Ga8TeSe7 (P3m1), +0.5% uniaxial strain along [11-20] by PET-OMat-S+D3(BJ) (machine-learned potential) -> volume 25.2 Å^3/atom